Crystal & Method & Remark & Result \\
\hline
coherent epitaxial Os layer on the clean θ-TaN(0001) surface with Ta as the outermost substrate layer & rev-vdW-DF2 & the same calculation in r2SCAN+rVV10 missed its lab check on wetting & ΔE per atom for adding monolayer 1 from unstrained bulk metal (< 0 for wetting) -0.07 eV; film growth energy per atom for monolayer 2, referenced to the relaxed bulk metal 0.54 eV; film growth energy per atom for monolayer 3, referenced to the relaxed bulk metal 0.20 eV; areal energy cost of depositing the first monolayer from the bulk metal (negative if favorable) -0.14 J m-2; cohesive energy per atom of the first monolayer on the substrate, including film–substrate bonding, vs. free atoms (positive = bound) 8.78 eV \\
coherently strained Rh film on a MoS2 monolayer & DFT (PBEsol) & the same calculation in r2SCAN+rVV10 missed its lab check on wetting & ΔE per atom for adding monolayer 1 from unstrained bulk metal (< 0 for wetting) 1.72 eV; film growth energy per atom for monolayer 2, referenced to the relaxed bulk metal 1.16 eV; film growth energy per atom for monolayer 3, referenced to the relaxed bulk metal 0.41 eV; areal energy cost of depositing the first monolayer from the bulk metal (negative if favorable) 3.22 J m-2; cohesive energy per atom of the first monolayer on the substrate, including film–substrate bonding, vs. free atoms (positive = bound) 4.96 eV \\
coherent Cu/Co(110) film-substrate system with Cu strained to an fcc Co substrate & DFT (PBEsol) & the same calculation in r2SCAN+rVV10 missed its lab check on wetting & ΔE per atom for adding monolayer 1 from unstrained bulk metal (< 0 for wetting) -0.20 eV; film growth energy per atom for monolayer 2, referenced to the relaxed bulk metal -0.04 eV; film growth energy per atom for monolayer 3, referenced to the relaxed bulk metal -0.03 eV; areal energy cost of depositing the first monolayer from the bulk metal (negative if favorable) -0.38 J m-2; cohesive energy per atom of the first monolayer on the substrate, including film–substrate bonding, vs. free atoms (positive = bound) 4.28 eV \\
Fe grown pseudomorphically on Rh(100) & RPBE & the same calculation in r2SCAN+rVV10 missed its lab check on wetting & ΔE per atom for adding monolayer 1 from unstrained bulk metal (< 0 for wetting) 0.03 eV; film growth energy per atom for monolayer 2, referenced to the relaxed bulk metal 0.06 eV; film growth energy per atom for monolayer 3, referenced to the relaxed bulk metal 0.01 eV; areal energy cost of depositing the first monolayer from the bulk metal (negative if favorable) 0.06 J m-2; cohesive energy per atom of the first monolayer on the substrate, including film–substrate bonding, vs. free atoms (positive = bound) 4.24 eV; energy cost per atom of placing the first monolayer in the second layer, with the substrate's top layer above it -0.26 eV \\